DFT results

At the PET-OMAD-S+D3(BJ) (machine-learned potential) level, rutile tin dioxide (+3% biaxial strain in (100), no Poisson relaxation) shows an energy difference ΔE with respect to the unstrained lattice of 28.55 meV/atom and a mean in-plane stress (negative in compression) of 11.88 GPa.

According to PET-MAD-S 1.6+D3(BJ) (machine-learned potential), Sn₂ZrS₃Se₃ (P3m1, No. 156) (-0.75% uniaxial deformation along [112̄0]) has an energy difference ΔE with respect to the unstrained lattice of 0.478 meV/atom and a uniaxial tensile stress (negative in compression) of -0.835 GPa.